Calculated properties

Q: What does harmonic transition-state theory on r2SCAN+rVV10//rev-vdW-DF2 give for the reaction HF* → F* + H* on Si-terminated tetragonal MoSi2(112) precovered with 16.9 F per nm² (1.24 nm² cell) (remark: the same calculation in rev-vdW-DF2 missed its lab check on clean surfaces' barriers; the surface itself rearranges; the layer has a lower arrangement that the search missed; the barrier may be too high, as the path starts above the reactants' lowest state; the layer rearranges into a higher form than its reference, and a lower one may exist; may include a further rebuilding of the surface)?
A: The log10 of the forward rate coefficient in s⁻¹ at 200 °C is 2.7, the log10 of the forward rate coefficient in s⁻¹ at 300 °C is 4.2 and the log10 of the forward rate coefficient in s⁻¹ at 400 °C is 5.2.

Q: What does optB88-vdW//rev-vdW-DF2 give for the CCHCHCHCC adsorbate on a tetragonal WSi₂(112) slab with Si termination and a pre-existing Si adlayer of 14.5 atoms/nm² (surface cell area 1.24 nm²) (remark: the same calculation in rev-vdW-DF2 missed its lab check on clean surfaces; the surface itself rearranges; the layer rearranges into a higher form than its reference, and a lower one may exist; the search may have missed a lower arrangement of the layer)?
A: The formation energy (reference species: CH₄(g), H₂(g)) is 7.41 eV.

Q: What does rev-vdW-DF2 give for an ordered monolayer of the phosphonic acid C11H26NO3P (R-PO(OH)2 → RPO3H* + ½ H2, R = 11-aminoundecyl) on clean TiN(100) surface (surface density 3.2 molecules per nm², 2 in each cell)?
A: The number of gauche defects in the tails is 0 per cell, the mean number of adsorbate–substrate bonds is 2 per molecule and the average O–Ti bond length (molecule–surface) is 2.08 angstrom.

Q: What does ωB97M-V//r2SCAN+rVV10 give for the ligand transfer F* + SiHCl3 → Cl* + SiHFCl2, which hands Cl to a top Zn atom (originally bonded to 4 F and 1 O) on fluorine-passivated wurtzite ZnO(101̄0) with 11.9 fluorine atoms per nm² (1.34 nm² surface cell) (remark: not checked against measurements; the ligand ends on another atom; the surface is metastable, as it has a lower form)?
A: The energy of the separated products relative to the most strongly bound state found is 0.55 eV.

Q: What does DD-RSH-CAM give for K substituting for Al in Al₇BN₈ in Cm, No. 8 (ordered compound, not a random alloy, Wyckoff site 4b, 4 × N at d_avg = 1.90 Å) (remark: a lower state may be missing)?
A: The ZPL energy for electron capture by the -1 charge state is 3.26 eV, the relaxation energy for electron capture in charge state -1 is 0.93 eV, the mean phonon energy of the q → q − 1 electron-capture transition with q = -1 is 80 meV, the lower limit of the Huang-Rhys parameter for electron capture at q = -1 is 11.7, the classical electron capture barrier ΔEb (initial charge -1) is 1.45 eV and the PL band maximum ħω_max for radiative capture of a CBM electron in charge state -1 is 2.32 eV.

Q: What does r2SCAN give for ordered Be-for-Ge substitution (1 per 16 Ge sites) in Ge in Fd3̄m, No. 227 (F4̄3m Ge₁₅Be cell, zero net charge, (111)[112̄] shear deformation with all other strains free to relax)?
A: The Ge-Be bond length (most elongated bond of this type) under a shear strain of 38.5% is 2.441 angstrom and the Ge-Be bond length (most elongated bond of this type) under a shear strain of 42% is 2.490 angstrom.

Task: estimate the r2SCAN with semicore states result for an O atom (bonded to 1 In and 3 Zn at 2.00 to 2.31 Å) in non-crystalline In-Zn oxide of metal composition In:Zn = 1:3 (quenched, defect-free, sample ID 6) (remark: such values missed their lab check; a learned potential made the glass).
Answer: C_Q (e²qQ/h) of ¹⁷O -2.76 MHz

Q: What does r2SCAN ΔSCF on r2SCAN+rVV10 geometries give for a C atom (in C6H5CoO; bonded to O and Co, and to Cu of the surface) of the adsorbed product of the step CoCp(CO)2 → Co(C5H5)(CO)* + CO* on bare Cu(111) slab (coverage 1.14 × 10¹⁴ cm⁻²) (remark: not checked against measurements; not fully relaxed in its magnetic state; the product may have lower forms)?
A: The C 1s binding energy plus the adsorbate-free surface's work function, minus the 1s binding energy of C bonded to O and Co in gas-phase CoCp(CO)2 is -2.27 eV, the initial-state part of the C 1s shift (relative to C bonded to O and Co in gaseous CoCp(CO)2, after adding the adsorbate-free surface's work function) is 0.68 eV and the final-state (screening) part of the C 1s shift (relative to C bonded to O and Co in gaseous CoCp(CO)2, after adding the adsorbate-free surface's work function) is -2.95 eV.

Q: What does harmonic transition-state theory on RPBE//rev-vdW-DF2 give for the reaction Si(CH3)3(N(C(CH3)(NCH3))(CH3))* → Me-amd* + Si(CH3)3* on Ni(111) (Me-amd: N,N'-dimethylacetamidinate)?
A: The log10 of the reverse reaction rate per site in s⁻¹ at unit coverages and 300 °C is -7.3 and the log10 of the reactive sticking coefficient at 300 °C is -27.3.

Q: What does r2SCAN + transition-state theory with a kT/h prefactor give for an O vacancy near the interface of amorphous La2O3 on amorphous HfO2 (1.3 Å into the amorphous HfO2 from interface 1, total charge +1, reaction: H in the O vacancy → the vacancy + H on a nearby anion) (remark: one path at one site in one model; the products have a lower arrangement; not checked against measurements)?
A: The log10 kr (s⁻¹, ZPE-corrected, T = 125 °C) is 9.6 and the log10 kr (s⁻¹, ZPE-corrected, T = 400 °C) is 11.2.

Q: What does B3LYP-D4/C-PCM give for the breaking of the Si-N bond of the SiN_x model cluster Si(OH)F₂-NHSiH₃ by the H₃PO₄/H₃O⁺ pair in water (associative mechanism, 3 additional explicit waters, preformed etchant complex at 1 mol/L) (remark: this method missed its lab check; ωB97M-V's Si-N barriers are far below those from measured etch rates)?
A: The G(top) − G(bottom) at 25 °C for the two points that set the ωB97M-V barrier is 47.8 kJ mol⁻¹.

Q: What does ωB97X-D3(BJ) give for the product complex of the gas-phase protolysis Ta(CH3O)5 + HCl → Ta(CH3O)4Cl + CH3OH (singlet)?
A: The tantalum–oxygen distance for the bond that the reaction cleaves is 2.34 angstrom, the bond order (Mayer) of the Ta–O bond broken on going from reactants to products is 0.32, the hydrogen–chlorine distance for the bond that the reaction cleaves is 2.39 angstrom, the bond order (Mayer) of the H–Cl bond broken on going from reactants to products is 0.05, the distance between the Ta and Cl atoms that become bonded in the reaction is 2.47 angstrom and the Ta-Cl Mayer bond order (bond formed by the reaction) is 0.80.

Task: estimate the harmonic transition-state theory on r2SCAN+rVV10//rev-vdW-DF2 result for Ni(CO)₄* → Ni(CO)₃* + CO* on Ni-terminated δ-Ni₂Si(100) (lattice parameters b < a < c) (remark: the same calculation in rev-vdW-DF2 missed its lab check on barriers; it probably has a faster way to split; no saddle, as the path falls straight to the products).
Answer: log10 of the forward rate coefficient in s⁻¹ at 200 °C 12.8, log10 of the forward rate coefficient in s⁻¹ at 300 °C 12.6, log10 of the forward rate coefficient in s⁻¹ at 400 °C 12.5, log10 of the reverse reaction rate per site in s⁻¹ at unit coverages and 300 °C -6.1 and log10 of the reactive sticking coefficient at 300 °C 0.0

Task: estimate the HSE06 on r2SCAN+rVV10 geometries result for Sr-Si co-doped wurtzite AlN with 12.5% Sr and 12.5% Si on the cation sites (cell relaxed to zero stress, single Al₃₆Sr₆Si₆N₄₈ SQS, all units switched together via the layered hexagonal phase) (remark: not checked against measurements).
Answer: switching barrier Eb 344.5 meV per formula unit

Task: estimate the DD-PBE0 on r2SCAN geometries result for H-free amorphous silicon oxycarbide (9% C) with one extra Co atom (energetically preferred site of each cell, arithmetic mean over cells) (remark: not checked against measurements; the glass is a bond-switching model).
Answer: (+1/+2) defect level above the top of the valence band 3.49 eV

Q: What does rev-vdW-DF2 give for SiH₂CH₃ at the Si-terminated (111) surface of CoSi₂ precovered by 0.7 iPr-dad per nm² (1.49 nm² cell, iPr-dad: 1,4-diisopropyl-1,4-diazabutadiene)?
A: The shortest Si-Co distance (adsorbate Si, surface Co) is 2.38 angstrom, the shortest adsorbate-surface Si-Si bond length is 2.89 angstrom, the internal C-H bond length of the adsorbate is 1.10 angstrom, the internal C-Si bond length of the adsorbate is 1.90 angstrom and the internal Si-H bond length of the adsorbate is 1.51 angstrom.